DFT results

a-InGaZnO4 model prepared by cooling at 270 K/ps, Ga atom (bonded to 4 O; 3.44 Å from the defect) at an O vacancy holding one H (charge -1; as H on metal; the missing O was bonded to 2 In and 2 Zn; nearest metals Zn at 1.9 Å, In at 2.0 Å, In at 2.5 Å, Zn at 2.8 Å and In at 3.5 Å) by HSE06 on r²SCAN geometries (remark: such values missed their lab check; a learned potential made the glass; metals trap two of the electrons, and in HSE06 such forms are almost never as stable as charge +1; includes a lasting rearrangement of the glass) -> quadrupole coupling C_Q of ⁷¹Ga -12.8 MHz
amorphous Ga2O3, Ga atom (bonded to 5 O at 1.82 to 2.32 Å), defect-free, quenched sample 4 by HSE06 on r²SCAN geometries (remark: such values missed their lab check; a learned potential made the glass) -> quadrupole coupling C_Q of ⁷¹Ga -25.3 MHz